First-principles data

Q: What does HSE03 give for BaIrSiO$_{6}$ in P312?
A: The mean atomic volume is 13.8 Å³ per atom.

Task: estimate the LAK result for trihafnium tetranitride in R$\bar{3}$m (remark: doubtful: it includes the strain energy of another functional's geometry).
Answer: ΔH$_{f}$ -1.81 eV per atom

Task: estimate the HSE06+D3(BJ) result for SbAsSSe2 in C2/m.
Answer: mean atomic volume 23.0 Å³ per atom

Task: estimate the mBEEF result for HgAsAlSeTe3 in P1.
Answer: ΔH$_{f}$ -0.26 eV per atom